Calculated properties

formula	space group	system	method	remark	result
intermetallic TiNiCu₂	-	(010)-oriented slab, about 8 Å thick (on the ordered crystal's own axes), with Ag for the outermost Cu	HSE	-	vacuum work function 4.1 eV
intermetallic ZrPt₆Zn₅	Cmmm	-	GGA-PBEsol	-	average volume per atom 15 Å³/atom
TiSiC₂	P4̄m2	(100) surface plane, 7.9 Å film	HSE	-	calculated VBM–CBM gap 1.2 eV
magnesium zinc selenide MgZnSe₂	Pna2₁	-	HSE	-	calculated VBM–CBM gap 3.0 eV
Hf5Ti2C3N4	R3m	Zr substituting for Hf (site 5 of 5), 6.67% Zr	r²SCAN	-	N(E) within ~0.4 eV of EF 0.247 states/eV per atom
potassium manganese hydride K₂MnH₆	Fm3̄m	(110) surface plane, 11.4 Å film	GGA-PBEsol	-	largest atomic spin magnetic moment 2.479 μB
Mo2Ru3Ni	P3m1	-	r²SCAN	-	N(E) within ~0.2 eV of EF 1.019 states/eV per atom
intermetallic Ag₃In	Pmmn	(001) surface plane, 10.2 Å film	GGA-PBEsol	-	calculated VBM–CBM gap 0.0 eV
B1 scandium(III) nitride	-	rhenium-for-scandium substitution, 12.5% Re	r²SCAN	doubtful: the cells may be in different spin or electronic states, so their differences needn't come from the stated change	N(E) within ~0.4 eV of EF 0.255 states/eV per atom
Y-124 (Y-124)	-	cobalt-for-copper substitution (site 1 of 2), 12.5% Co	PBEsol+DMFT	-	largest persistent d-electron local moment in the paramagnet 2.058 μB; largest instantaneous d-shell magnetic moment 2.232 μB
intermetallic CoNi₄	I4/m	(001) surface plane, 3.5 Å film	HSE	doubtful: it includes the strain energy of another functional's geometry	surface formation energy 1.7 J m-2
Cu3ZnAl2	Imma	neutral Cu vacancy (14-fold site), 24-atom cell	LDA	-	N(E) within ~0.4 eV of EF 0.196 states/eV per atom
intermetallic TiPt₂Al	P4/mmm	neutral missing aluminum atom, 32-atom cell, from the pure elements	HSE	doubtful: it includes the strain energy of another functional's geometry	E_form 1.2 eV
lithium zinc nitride Li₄ZnN₂	R3̄m	(112̄0) surface plane, 9.0 Å film	rSCAN	-	valence band maximum below the vacuum level 4.1 eV
Hf₂TiSnZn₂N₂	Amm2	-	PBEsol+DMFT	-	largest persistent d-electron local moment in the paramagnet 0.139 μB; largest instantaneous d-shell magnetic moment 1.510 μB; quasi-particle mass in units of the bare band mass 1.077
intermetallic PtIn₂	Fm3̄m	-	WC	-	N(E) within ~0.4 eV of EF 0.381 states/eV per atom